Computed values

V<sub>6</sub>Mo<sub>5</sub>Ir [No. 71] | the Boltzmann equation for a metal (r2SCAN, scaled by Ziman's formula, with PBEsol's spin-orbit correction) | ρ<sub>ph</sub>(77 K) from Ziman's formula (r2SCAN, with any SOC correction) 0.91 μΩ cm
CsPtHg<sub>3</sub> [No. 221] | the Boltzmann equation for a metal (r2SCAN, scaled by Ziman's formula, with PBEsol's spin-orbit correction) | ρ<sub>ph</sub>(77 K) from Ziman's formula (r2SCAN, with any SOC correction) 5.35 μΩ cm